[DFT-PBE] Al3Ga3P2As4 (space group P3m1, #156), neutral Ga vacancy (site 1 of 3), relative to the pure elements, supercell of 36 atoms (remark: doubtful: it includes the strain energy of another functional's geometry): defect formation enthalpy ΔHf = 2.85 eV
[DFT-PBEsol] AlZr2HfC4 (space group Pmmm, #47), neutral C vacancy (next to 2 Al, 2 Hf and 2 Zr), relative to the pure elements, supercell of 32 atoms: defect formation enthalpy ΔHf = -1.24 eV
[DFT-PBEsol] Cu2AlGaO4 (space group P-3m1), neutral O interstitial, 32-atom cell, from the pure elements: defect formation enthalpy ΔHf = 0.27 eV
[DFT-PBEsol] ZrHf3O8 (space group P-4m2, #115), neutral O vacancy (site 3 of 4), relative to the pure elements, supercell of 48 atoms (remark: doubtful): defect formation enthalpy ΔHf = 6.16 eV
[DFT-PBEsol] Si4GeC3 (space group P-43m), neutral Ge-on-Si antisite, 32-atom cell, from the pure elements: defect formation enthalpy ΔHf = 0.78 eV
[SevenNet-0 (machine-learned potential)] GeSi5N8 (space group I-4), neutral N vacancy (next to 1 Ge and 2 Si), 28-atom cell, from the pure elements: defect formation enthalpy ΔHf = 3.63 eV
[PET-OMAD-S (machine-learned potential)] Al3Cu2 (space group P-1, #2), neutral Al-on-Cu antisite, supercell of 35 atoms, under copper-rich conditions: defect formation enthalpy ΔHf = 0.87 eV
[DFT-PBEsol] CdZn2Hg3S3Se3 (space group P31m, #157), neutral Hg-on-Se antisite, relative to the pure elements, supercell of 36 atoms: defect formation enthalpy ΔHf = 2.54 eV
[PBE+D3(BJ)] Sn3S5Se (space group P3m1, #156), neutral Se-on-S antisite (site 1 of 5), relative to the pure elements, supercell of 36 atoms: defect formation enthalpy ΔHf = 0.28 eV
[DFT-r2SCAN] Ni2Co2Si7Ge (space group Fmm2, #42), neutral Si vacancy (site 3 of 5), relative to the pure elements, supercell of 24 atoms: defect formation enthalpy ΔHf = 2.18 eV
[SCAN] half-Heusler SnPtTi (space group F-43m, #216), neutral Sn vacancy, relative to the pure elements, supercell of 24 atoms (remark: doubtful: it includes the strain energy of another functional's geometry): defect formation enthalpy ΔHf = 4.95 eV
[DFT-PBEsol] Ti2MgP2O10 (space group P2_1/c, #14), neutral native Ti interstitial, relative to the pure elements, supercell of 30 atoms: defect formation enthalpy ΔHf = -0.59 eV